Simulation summary

Q: What does r2SCAN+U give for tetragonal VCoLiF6 (P4_2nm)?
A: The heat of formation is -2.93 eV/atom.

Q: What does r2SCAN meta-GGA give for trigonal PtAg2Cl6 (P-31m)?
A: The volume is 22.3 Å3/atom.

Q: What does r2SCAN meta-GGA give for hexagonal BiPtNa2 (P6_3/mmc)?
A: The volume is 25.2 Å3/atom.

Task: estimate the DFT (PBE) result for Cs2MnSnS4 (I-4).
Answer: magnetization M 0.00 μ_B/atom

Task: estimate the r2SCAN meta-GGA result for rhombohedral MnSrN2 (R-3m).
Answer: crystallographic density Dx 5.87 g/cc, energy above the convex hull of competing phases 260 meV atom⁻¹ and cohesive energy 4.23 eV/atom

Task: estimate the r2SCAN+U result for orthorhombic Mn2GeO4 (Fddd).
Answer: crystallographic density Dx 4.88 g/cc and energy above the convex hull of competing phases 25 meV atom⁻¹
In the lab, Mn2GeO4 (δ, Sr2PbO4 type, Pbam) shows a density of 5.69 g/cm³ (powder, X-ray density).

Q: What does HSE06 hybrid DFT give for orthorhombic CdCa2Sb2 (Pnma)?
A: The theoretical lowest direct bandgap is 0.77 eV.

Task: estimate the PBE+U result for SnVCl4 (I212121).
Answer: crystallographic density Dx 2.82 g/cc

Task: estimate the r2SCAN+rVV10 result for rhombohedral LuF3 (R-3c).
Answer: volume 16.2 Å3/atom

Task: estimate the r2SCAN+rVV10 result for rhombohedral CaSb2Br2 (R-3m).
Answer: theoretical VBM–CBM gap 1.64 eV

Q: What does r2SCAN meta-GGA give for monoclinic AlScY2O6 (P2_1/c)?
A: The magnetization M is 0.00 μ_B/atom.

Q: What does r2SCAN linear response, mean field give for HoCu3Fe4O12 (Im-3)?
A: The mean-field T_N from linear-response exchange constants is 845 K.

Task: estimate the DFT (PBEsol) result for orthorhombic CuBS2 (C222).
Answer: crystallographic density Dx 4.17 g/cc

Q: What does r2SCAN+D4 give for orthorhombic NbScSe2I5 (F222)?
A: The heat of formation is -0.99 eV/atom.

Q: What does r2SCAN meta-GGA give for orthorhombic VRhO4 (Pmmn)?
A: The heat of formation is -1.83 eV/atom.

Q: What does HSE06 hybrid DFT give for monoclinic Be2Sr2SbAs3 (Cm)?
A: The theoretical lowest direct bandgap is 0.31 eV.

Q: What does r2SCAN meta-GGA give for triclinic ScYF6 (P-1)?
A: The crystallographic density Dx is 4.24 g/cc and the cohesive energy is 5.99 eV/atom.

Q: What does r2SCAN meta-GGA give for hexagonal CuLaP (P6_3/mmc)?
A: The crystallographic density Dx is 6.45 g/cc, the cohesive energy is 4.87 eV/atom and the total DOS at the Fermi energy is 0.75 per eV per atom.

Task: estimate the r2SCAN meta-GGA result for Tb6OsIr (Amm2).
Answer: volume 26.8 Å3/atom

Q: What does r2SCAN+U give for orthorhombic Fe2KF7 (Cmc2_1)?
A: The largest local moment is 4.09 μB, the saturation magnetic polarisation Js is 0.00 T and the energy gain of the FM state over the most stable alternative spin configuration is -119 meV per magnetic atom.

Q: What does PET-OMat, harmonic (on a structure that the potential relaxed and DFT didn't) give for monoclinic CuN2O6 (C2/c)?
A: The MLIP-predicted lowest ω_opt(Γ) (< 0 if imaginary) is 42 cm^-1, the highest zone-centre mode wavenumber from an ML force field neglecting LO/TO splitting is 1504 cm^-1, the lowest cell-doubling zone-boundary phonon frequency (MLIP, imaginary modes shown as negative) is -22 cm^-1, the largest imaginary phonon frequency from a machine-learning potential (given as negative, 0 if none) is -22 cm^-1 and the highest phonon frequency from a machine-learned interatomic potential is 1523 cm^-1.

Task: estimate the G0W0 from r2SCAN, before the exciton result for rhombohedral RbBrO3 (R3m).
Answer: one-shot GW bandgap before subtracting the exciton binding energy 7.02 eV

Q: What does r2SCAN meta-GGA give for tetragonal AlReSi (P4/mmm)?
A: The magnetization M is 0.00 μ_B/atom.

Task: estimate the r2SCAN+U result for orthorhombic CrRb2Cl4 (Cmce).
Answer: degree of spin polarisation of a current flowing in the best direction 0.0 %, largest altermagnetic splitting between spin-up and spin-down bands 0.00 eV, avg. altermagnetic splitting ΔE_avg 0.000 eV and energy gain of the most stable altermagnetic configuration over the lowest non-altermagnetic one -77.0 meV per magnetic atom